Computed values

rhombohedral TlBiS2 in R-3m, no. 166, on the r2SCAN+rVV10 structure
functional: DD-RSH-CAM
calculated least direct gap: 0.68 eV
measured: band gap 0.4 eV